formula; space group; theory; result
Y3NbPd12; P4/mmm; r2SCAN meta-GGA; "Bader partial charge averaged over Y sites 1.73 e; Bader partial charge averaged over Nb sites 1.52 e; Bader partial charge averaged over Pd sites -0.56 e"
Eu(OH)F; C2/m; r²SCAN shifted to the HSE06 gap; "zero-frequency electronic refractive index 1.84; ε∞ 3.37; real part of the complex refractive index at 589 nm 2.15; Δn (long-wavelength limit) 0.092; Δn(589 nm) 0.210; absorption threshold for vertical transitions at α = 1 μm⁻¹ 2.01 eV"
HfPdIn; P-62c; r2SCAN meta-GGA; "magnitude of the In quadrupole coupling constant 123 MHz; highest nuclear quadrupole resonance frequency of indium 19.6 MHz"
La4CoBi2; I4/mmm; r²SCAN+rVV10; formation energy from the elements -0.8 eV/atom